DFT results

Q: What does r2SCAN+U give for CaCeUO6 (P3m1)?
A: The formation energy is -3.48 eV/atom.